Calculations on the nearest metal to an H on metal at an O vacancy holding one H (charge -1; with two electrons trapped on metals) in amorphous In-Ga-Zn oxide (In:Ga:Zn = 1:2:1) with HSE06 on r²SCAN geometries (remark: such values missed their lab check; a learned potential made the glass; some sites may ionize in a larger cell; some sites aren't minima in HSE06; some sites include a lasting rearrangement of the glass; most sites are probably less stable than at charge +1) yield a ⁷¹Ga QCC magnitude (C_Q), avg. of 8 sites where the metal is Ga of 23.0 MHz, a minimum magnitude of C_Q(⁷¹Ga) over 8 such Ga sites of 9.8 MHz, a greatest absolute value of e²qQ/h (C_Q) for ⁷¹Ga among 8 such sites occupied by gallium of 35.1 MHz and a 1σ spread in the absolute ⁷¹Ga quadrupole coupling constant C_Q across 8 sites where the atom is Ga of 7.9 MHz.
Calculations on the dissociation of H2S into H⁺ and HS⁻ in aqueous solution (ligand, in any protonation state: sulfide) with ωB97M-V/C-PCM//B3LYP-D4 with no outer waters and a literature proton hydration energy (remark: the same calculation in ωB97M-V/SMD missed its lab check) yield an acid ionization constant (pK_a) at 25 °C of 9.5.
With DFT (r2SCAN), we obtain for wurtzite Al0.67Sc0.33N in which Ca replaces 6.25% of the cations and 2.08% of the N sites are left vacant for charge compensation (relaxed lattice parameters and positions (zero stress), one Al29Sc16Ca3N47 SQS, no configurational averaging) (remark: the same calculation in r2SCAN+rVV10 missed its lab check) an ε_xx^∞ (x ⊥ c) of 5.08 and a high-frequency dielectric constant parallel to the c axis of 5.28.
With hybrid DFT (HSE06), we obtain for scandium substituting for hafnium (ScHf) in monoclinic hafnium oxide (net spin moment: 2 μB for charge +1, 1 μB for charge 0) (remark: the same atoms are lower as another defect; such values missed their lab check) an effective vibrational quantum ħΩ at charge +1 along the generalized coordinate Q between charge states +1 and 0 of 28 meV, an E_rel (q = 0, from the q = +1 geometry) of 1.16 eV, a Huang–Rhys factor in charge state 0, starting from the geometry of charge state +1 of 32, an effective vibrational quantum ħΩ at charge 0 along the generalized coordinate Q between charge states +1 and 0 of 30 meV and an emission bandwidth at 0 K for electron capture by a center of charge +1 of 0.46 eV.
Calculations on the reaction Al* + 3 F* + 2 SiH4(g) → Al vacancy + AlH2F(g) + 2 SiH3F(g) at a top Al atom (originally bonded to 5 F) on amorphous form of AlF3 (1.39 nm² slab cell) with ωB97M-V//r²SCAN+rVV10 (remark: r2SCAN+rVV10 missed its lab check on which materials etch; one site of one small amorphous model) yield an overall reaction energy per removed atom of 5.25 eV.
With r²SCAN+rVV10, we obtain for the reaction NH3 → NH2* + H* (dissociative adsorption) on bare amorphous InGaZnO4 (1.16 nm² cell) (remark: not checked against measurements; one patch of a glass that a learned potential made) a reactant adsorption energy (negative if bound) of -1.66 eV, a ΔE_rxn (separated reactants → product) of -1.41 eV and a reaction energy (from the separated reactants to the product, at the best site found) of -1.63 eV.
Calculations on an isolated system of one neutral boron atom and one neutral neon atom (lowest electronic state found, unrestricted calculation) with scalar-relativistic r²SCAN yield a net number of unpaired spins at a separation of 1.2 Å of 1, a net number of unpaired spins at a separation of 1.3 Å of 1, a net number of unpaired spins at a separation of 1.4 Å of 1, a net number of unpaired spins at a separation of 1.5 Å of 1, a net number of unpaired spins at a separation of 1.6 Å of 1 and a net number of unpaired spins at a separation of 1.8 Å of 1.
Calculations on the oxygen-nitrogen pair (O_i–N_i) in diamond cubic silicon in No. 227 (charge +1, Cs symmetry, local vibrational mode: the 4th highest of 6) with DFT (r2SCAN) yield a fractional contribution of a nearby silicon atom to the kinetic energy of the mode (lesser of 2 such contributions) of 0.03.
Calculations on the magnesium-carbon pair (MgSi–CO) in low quartz (silica) (charge 0, spin 1, about C1 symmetry, nucleus: Mg with 4 O at 1.84 to 2.21 Å, part of the defect, 2.84 Å from the atom with the most spin) with r²SCAN on HSE06 geometries (remark: the ground state is unsure; the isotropic part lacks core polarization) yield an A_iso(²⁵Mg) of -1.48 MHz and a magnesium-25 anisotropic HFCC b defined by A∥ = a_iso + 2b of -0.22 MHz.
With r²SCAN on r²SCAN+rVV10 geometries, we obtain for a C atom (bonded to O and W; one of 3 alike) of intact adsorbed W(CO)6 on clean (110)-oriented RuAl surface (at a coverage of 1.00/nm²) (remark: at best metastable, as a reacted form is lower) an atoms-in-molecules (AIM) charge on C in the ground state of 0.91 e, a Bader atomic charge q(C) in the core-hole final state, hole charge counted of 0.25 e, a Bader electrons gained by the adsorbate upon core-hole creation (overestimates the charge transfer) of 0.91 and a spread of the C 1s initial-state shifts across like atoms (highest minus lowest) of 0.15 eV.
Calculations on wurtzite AlN with In on 16.7% of the cation sites and Y on 16.7% of the cation sites (stress-free, one quasi-random Al32In8Y8N48 cell, single domain) with DFT (r2SCAN) (remark: not checked against measurements) yield a piezoelectric stress constant e33 of 1.60 C m⁻², a piezoelectric stress constant e31 of -0.64 C m⁻², a piezoelectric stress constant e15 of -0.40 C m⁻² and a clamped-film piezoelectric coefficient e31,f of -1.29 C m⁻².
Calculations on B1 hafnium nitride with DFT-PBEsol (remark: not checked against measurements) yield a ρλ at constant λ of 6.47 ×10⁻¹⁶ Ω m².
With RPBE//r²SCAN+rVV10, we obtain for the reaction OH(surface) + 1/2 Br2(g) → Br(surface) + 1/2 O2(g) + 1/2 H2(g) on hydroxylated bixbyite In2O3(111), with 3.4 bridging OH per nm², after replacing 3.4 OH per nm² by Br (1.78 nm² cell) (remark: not checked against measurements) a mean energy change of the reaction on going from zero to this coverage of 1.22 eV.
Calculations on anatase-phase TiO2 in which 1 Sc and 1 V replace Ti atoms in a cell of 16 formula units (most stable arrangement identified, P1 cell fully relaxed at 0 GPa, ideal anatase axis convention with a ≤ b) with DFT-PBEsol (remark: not checked against measurements) yield a lattice constant a of 3.778 angstrom, a unit-cell edge length b of 3.792 angstrom, a cell parameter along the c axis of 9.543 angstrom, a V_cell/Z of 34.17 Å^3 and a maximum deviation of the cell angles from 90° of 0.3 degrees.
With DFT (r2SCAN), we obtain for Ce on Zr's site in monoclinic ZrO2 in P21/c a QTAIM charge of the Ce atom with the defect in the +2 charge state of 2.40 e, a QTAIM charge of the Ce atom with the defect in the 0 charge state of 2.41 e and a QTAIM charge of the Ce atom with the defect in the -1 charge state of 2.13 e.
With harmonic transition-state theory on optB88-vdW//rev-vdW-DF2, we obtain for the reaction SiH3OC(CH3)(CHC(CH3)(O))* → acac* + SiH3* on Cu(111) (acac: acetylacetonate) (remark: the same calculation in rev-vdW-DF2 missed its lab check on barriers; a lower, chelated state may have been missed; it probably has a faster way to split) a log10 of the forward rate coefficient in s⁻¹ at 200 °C of 6.9, a log10 of the forward rate coefficient in s⁻¹ at 300 °C of 7.9 and a log10 of the forward rate coefficient in s⁻¹ at 400 °C of 8.6.
Calculations on the reaction Ti(N(CH3)2)2(NH)* → Ti(N(CH3)2)(NH)* + N(CH3)2* on N/Ti-terminated TiN(100) with r²SCAN+rVV10//rev-vdW-DF2 (remark: the same calculation in rev-vdW-DF2 missed its lab check) yield an activation energy from the adsorbed reactant of 1.88 eV.
Calculations on the reaction [I]* + HfCp(NMe2)3 → NMe2* + [I]Hf(C5H5)(NMe2)2 (HfCp(NMe2)3 = (cyclopentadienyl)tris(dimethylamido)hafnium) at a full inhibitor layer of iodoethane (bound by EtI → C2H4* + I* + ½ H2; 2.7 per nm²) on clean (110) surface of tungsten (A = 1.48 nm², P = 10 Pa) with transition-state theory on optB88-vdW//r²SCAN+rVV10 (remark: not checked against measurements; with estimated vibrations) yield a log10 of the net turnover frequency in s⁻¹ at 150 °C, neglecting competing reactions of -17.7, a log10 of the net turnover frequency in s⁻¹ at 250 °C, neglecting competing reactions of -15.7 and a log10 of the net turnover frequency in s⁻¹ at 350 °C, neglecting competing reactions of -14.3.
Calculations on a C atom (in C2H5; bonded to 2 H and C, and to Al of the surface) of reacted ZnEt2 (split into C2H5Zn (on O) and C2H5 (on Al)) on a-Al2O3 (7.2 OH/nm²) (at a coverage of 0.45/nm²) with r²SCAN+rVV10 (remark: one small patch, and a learned potential made the glass; the surface is metastable, as it has a lower form; other products may be lower) yield a d_C-H of 1.10 angstrom, a bonded C–C distance of 1.53 angstrom, an interatomic distance of the C-Al bond (adsorbate to substrate) of 1.98 angstrom and a height relative to the topmost heavy atom of the surface before adsorption of 0.4 angstrom.
With RPBE//rev-vdW-DF2, we obtain for scission of surface-bound CHCHC into surface-bound CHC and CH on Ir(111) an activation energy from the adsorbed reactant of 1.29 eV.
Calculations on an isolated system of one neutral manganese atom and one neutral strontium atom (lowest potential curve found, separated-atom asymptote set to zero) with scalar-relativistic MP2 (remark: not checked against measurements) yield an interatomic potential at 0.8 Å of 305.3 eV, an interatomic potential at 0.9 Å of 180.8 eV, an interatomic potential at 1 Å of 111.2 eV, an interatomic potential at 1.1 Å of 69.00 eV, an interatomic potential at 1.2 Å of 42.73 eV and an interatomic potential at 1.5 Å of 10.87 eV.
Calculations on C15 PbAu2 (crystal structure from r2SCAN) with DFT (r2SCAN) yield a ballistic conductance per unit area across the (001) plane of 0.169 ×10¹⁵ S/m², a ballistic conductance per unit area across the (110) plane of 0.178 ×10¹⁵ S/m² and a ballistic conductance per unit area across the (111) plane of 0.180 ×10¹⁵ S/m².
With r²SCAN + Boltzmann transport, we obtain for C54-titanium disilicide (axes labelled so that c > b > a) (remark: this method missed its lab check) an a-axis electron mean free path at 295 K, ρλ/ρ_ph of 10.6 nm, a b-axis electron mean free path at 295 K, ρλ/ρ_ph of 10.7 nm, an electron mean free path λ along c at 295 K, from the ρλ product and the phonon-limited resistivity of 12.0 nm, an a-axis electron mean free path at 295 K (current-weighted average) of 11.5 nm, a λ_e along b (current-weighted, T = 295 K) of 12.1 nm and a λ_e along c (current-weighted, T = 295 K) of 13.5 nm.
With HSE06 on r²SCAN geometries, we obtain for an O atom (bonded to 1 In and 3 Zn; 3.12 Å from the defect) at an O vacancy (charge 0; the missing O was bonded to 4 Zn; nearest metals Zn at 1.7 Å, Zn at 1.8 Å, Zn at 2.0 Å, Zn at 2.1 Å and Zn at 2.8 Å) in amorphous In-Ga-Zn oxide (In:Ga:Zn = 1:1:4) (remark: such values missed their lab check; a learned potential made the glass) a ¹⁷O QCC (C_Q) of -3.10 MHz.
With r²SCAN ΔSCF on r²SCAN+rVV10 geometries, we obtain for a C atom (in C7H13HfN2; bonded to H, 2 C and Hf; one of 5 alike) of the adsorbed product of the step N-Hf(C5H5)(NMe2)2* + NH3 → N-Hf(C5H5)(NH2)(NMe2)* + HNMe2 (earlier: HfCp(NMe2)3 binds at N-H and loses NMe2 as HNMe2) on β-Si3N4(0001) with 6.0 NH2 and 6.0 NH per nm² (coverage 0.67 per nm²) (remark: its lab check passed, but had no case like this; the product may have lower forms) a C 1s binding energy (referenced to the vacuum level of the adsorbate-free surface, calibrated to one measured line) of 288.97 eV.
With optB88-vdW//rev-vdW-DF2, we obtain for the reaction HBr* → Br* + H* on Si-terminated TiSi(210) (axes b < c < a) (remark: not checked against measurements) a surface reaction energy ΔE, each adsorbate in its own cell of -1.31 eV.
With scalar-relativistic r²SCAN, we obtain for an isolated system of one neutral cobalt atom and one neutral rubidium atom (lowest electronic state found, unrestricted calculation) (remark: spin-contaminated, so the true ground state's may differ) a net number of unpaired spins at a separation of 0.6 Å of 0.00.
Calculations on an isolated system of one neutral cadmium atom and one neutral barium atom (lowest potential curve found, separated-atom asymptote set to zero) with scalar-relativistic r²SCAN (remark: not checked against measurements) yield an interatomic potential at 0.8 Å of 738.4 eV, an interatomic potential at 0.9 Å of 466.3 eV, an interatomic potential at 1 Å of 294.1 eV, an interatomic potential at 1.1 Å of 188.6 eV, an interatomic potential at 1.2 Å of 123.8 eV and an interatomic potential at 1.3 Å of 83.18 eV.
Calculations on the reaction RuOF4(g) + SiH(CH3)3(g) → Ru(s) + SiF4(g) + CO(g) + 2 H2(g) + 2 CH3(g) with CCSD(T) with measured sublimation enthalpies yield a reaction enthalpy at 298 K of -5.78 eV.
With HSE06 on r²SCAN geometries, we obtain for an O atom (bonded to 4 In; 3.22 Å from the defect) at an O vacancy (charge 0; the missing O was bonded to 1 In and 3 Zn; nearest metals In at 1.2 Å, Zn at 2.0 Å, Zn at 2.4 Å, Zn at 2.8 Å and Zn at 3.3 Å) in a-In–Ga–Zn–O with cation ratio In:Ga:Zn = 3:1:1 (remark: such values missed their lab check; a learned potential made the glass) a ¹⁷O QCC (C_Q) of -1.67 MHz.
With rev-vdW-DF2//r²SCAN+rVV10, we obtain for the reaction PH3(g) + CH3* → PH2* + CH4(g) (exchange with a surface group; the molecule's H atom bonds to the surface group's C atom, and the rest of the molecule stays on the surface) at a surface Ga atom on otherwise bare GaAs(110) (H* on an As next to the site, 1.35 nm² cell) (remark: not checked against measurements) an adsorption energy before reaction (negative if bound) of -0.72 eV, a reaction energy with both reactants and products at infinite separation of -0.71 eV, an E(adsorbed products) − E(separated reactants), before desorption of -0.88 eV and an E_des (product) of 0.17 eV.
Calculations on the reaction Cl* + H* → HCl(g) (recombinative desorption) at two bonded surface atoms (Al-Cl and N-H) on otherwise bare AlN(10-10) (in-plane supercell area 1.23 nm²) with r²SCAN+rVV10 (remark: this method missed its lab check on barriers; no saddle was found) yield an E_act of 3.51 eV.